{"formula": "Y4IrIn", "sg": "F-43m, cubic", "case": "Rh atom occupying an Ir lattice site (Rh_Ir), 1 in 4", "xc": "LDA", "remark": "doubtful: it includes the strain energy of another functional's geometry", "ΔE_sub [eV]": 0.14}
{"formula": "(010)-oriented TaW surface", "sg": "P-1, triclinic", "case": "10.5 Å film", "xc": "r2SCAN", "surface energy [J m⁻²]": 3.44}